Formula, Symmetry, Functional, Calculated minimum direct band gap with spin-orbit coupling [eV]
NiLaI, P3̄m1, r²SCAN+rVV10, 0.27